compound & symmetry & system & method & remark & result \\
\hline
anatase-phase TiO$_{2}$ & - & (100) film at +2% biaxial strain, space group Imma, the ideal anatase cell's axes, single domain at 0 K and fixed strain & r2SCAN+rVV10 with PBEsol's Born charges and ε∞ & this method missed its lab check & mean static permittivity 55.7; static permittivity normal to the film 48.9; static permittivity along a 48.9; static permittivity along b 89.7; static permittivity along c 28.4 \\
fcc calcium metal & Fm$\bar{3}$m, No. 225 & r2SCAN structure & HSE06 & - & product ρλ of resistivity and mean free path (constant mean free path) 12.9 ×10⁻¹⁶ Ω m² \\